Calculated properties

* Si4C3Ge [P-43m]: r2SCAN (remark: metallic, and in good metals electrons carry most of the heat; the lattice part leaves out scattering by electrons, so may be too high) lowest optical phonon at the zone centre (negative if imaginary) 215.7 cm⁻¹, mean lattice thermal conductivity at 300 K 68.20 W/(m K), mean lattice thermal conductivity at 300 K with a single isotope of each element 79.80 W/(m K)
* Au3Fe [I4/mmm]: HSE06 lowest optical phonon at the zone centre (negative if imaginary) 70.42 cm⁻¹
* Li3NbS3Te [R3m], -1% biaxial strain in the (0001) plane: r2SCAN lowest optical phonon at the zone centre (negative if imaginary) 61.08 cm⁻¹, mean electronic relative permittivity 3.389, long-wavelength refractive index (mean over directions) 1.841, birefringence (extraordinary less ordinary index) 0.106
* V2Ag [Fmmm]: HSE06 lowest optical phonon at the zone centre (negative if imaginary) 58.39 cm⁻¹
* Hg5S2Se2Te [R3m]: r2SCAN lowest optical phonon at the zone centre (negative if imaginary) 13.64 cm⁻¹
* TeO3 [R-3c], +2% uniaxial strain along [0001]: PBEsol lowest optical phonon at the zone centre (negative if imaginary) 194.9 cm⁻¹
* CuAuPt2 [P4mm]: PBEsol lowest optical phonon at the zone centre (negative if imaginary) 70.94 cm⁻¹, resistivity from phonons at 300 K (in the basal plane) 7.753 μΩ cm, resistivity from phonons at 300 K (along c) 9.849 μΩ cm, electron-phonon coupling constant λ 0.355, electrons' mean free path at 300 K 12.81 nm
* In2La3Si [P-3m1]: HSE06 lowest optical phonon at the zone centre (negative if imaginary) 56.38 cm⁻¹
* ordered InP0.4As0.6 [I-4m2]: r2SCAN lowest optical phonon at the zone centre (negative if imaginary) 46.09 cm⁻¹, mean lattice thermal conductivity at 300 K 22.87 W/(m K), lattice thermal conductivity across the c axis at 300 K 25.49 W/(m K), mean lattice thermal conductivity at 300 K with a single isotope of each element 22.91 W/(m K)
* Sc4Ba3O9 [R-3]: PBEsol (remark: doubtful: the cell's symmetry or starting geometry may have kept it from a lower structure) lowest optical phonon at the zone centre (negative if imaginary) -62.79 cm⁻¹, mean electronic relative permittivity 4.767
* Hg3ZnTeSe3 [Cm]: LDA lowest optical phonon at the zone centre (negative if imaginary) 23.34 cm⁻¹
* AlGa3P2As2 [Pmm2]: r²SCAN+D3(BJ) lowest optical phonon at the zone centre (negative if imaginary) 74.05 cm⁻¹, mean electronic relative permittivity 9.521, long-wavelength refractive index (mean over directions) 3.086